According to r2SCAN+rVV10, YLiTeS (R3m) has a formation energy per atom of -1.79 eV per atom.